Computed values

WPt<sub>2</sub> (space group #63)
functional: r2SCAN
computed electronic band gap: 0.00 eV

Cr<sub>4</sub>GaB<sub>4</sub> (space group #47)
functional: r2SCAN
bulk modulus K: 184 GPa